Calculated properties

[LC-ωPBE] rhombohedral Zn2STe (space group #160): calculated band gap Eg = 5.85 eV; vs experimental value: ZnS0.5Te0.5 (alloy): band gap 2.36 eV
[HSE06] monoclinic VNb3C2Si2 (space group #6): ΔHf = -0.57 eV/atom
[r2SCAN] SrZnC2O6 (space group R-3): direction-averaged hole mass mh (harmonic mean) = 2.687 m_0
[LDA] orthorhombic ScYSi2 (space group #38): density of states within about 0.2 eV of the Fermi energy = 0.570 states/eV per atom, ⟨vF⟩ = 3.967 10⁵ m/s
[revTPSS] trigonal Mo2Nb3TiC3 (space group #156): density of states within about 0.2 eV of the Fermi energy = 0.530 states/eV per atom
[BLYP+D3] cinnabar-type mercury oxide, (11-20) biaxial strain, ε = +4.5% (remark: without LO-TO splitting): highest phonon wavenumber at q = 0 (without LO–TO splitting) = 510 1/cm
[r²SCAN50] tetragonal CdSiN2 (space group #122): calculated band gap Eg = 5.95 eV
[PBEsol] orthorhombic CoFeMn2Ba2P4 (space group #21): incompressibility = 96 GPa
[HSE06] SiGe3N4O2 (space group P1): calculated band gap Eg = 4.95 eV
[PBEsol] rhombohedral InRb2CsI6 (space group #146) (remark: without LO-TO splitting): highest phonon wavenumber at q = 0 (without LO–TO splitting) = 131 1/cm
[r2SCAN] rhombohedral InGeTe2 (space group #166): cell volume per atom = 28.3 Å³ per atom
[r2SCAN] orthorhombic InAl3NPAs2 (space group #38) (remark: doubtful: the cell and its end members may not have kept one structure): ΔH_mix relative to Al4NPAs2 (Amm2) and In4NPAs2 (Amm2) = 64.62 meV per atom
[vdW-DF2] orthorhombic Ni2Zr2Si (space group #71): density of states within about 0.2 eV of the Fermi energy = 0.893 states/eV per atom
[WC] cubic PtScP (space group #216): lowest zone-centre optic mode frequency (negative when imaginary) = 197.6 1/cm
[PBEsol] orthorhombic SrMg3O4 (space group #65) (remark: without LO-TO splitting): highest phonon wavenumber at q = 0 (without LO–TO splitting) = 574 1/cm
[r2SCAN] tetragonal In4GeS3 (space group #139), +1% [100] uniaxial strain: cell volume per atom = 22.2 Å³ per atom